First-principles data

When AlH$_{2}$ adsorbate on RuAl(100), Al-terminated is calculated with rev-vdW-DF2, the net QTAIM charge on the adsorbate is -0.92 e, the Δφ on adsorption at 1.07 nm² per adsorbate is 0.56 eV and the highest harmonic wavenumber of the adsorbate is 1245 1/cm.
When cyclo[C(CHCH$_{3}$)CHCHCHCHCH](ads) on Ru(0001) is calculated with rev-vdW-DF2, the net QTAIM charge on the adsorbate is -0.46 e, the Δφ on adsorption at 1.02 nm² per adsorbate is -1.14 eV and the highest harmonic wavenumber of the adsorbate is 3072 1/cm.